[ωB97M-V//ωB97X-D3(BJ)] O⁻ production by DEA to gas-phase LuOF with LuF as the neutral fragment (remark: not checked against measurements): thermochemical threshold at 0 K = 3.49 eV
[B2GP-PLYP-D3(BJ)//ωB97X-D3(BJ)] dissociative (e,2e) ionization of gas-phase NiBr(NH2) to NH2⁺ and neutral NiBr (remark: not checked against measurements): thermochemical threshold at 0 K = 13.58 eV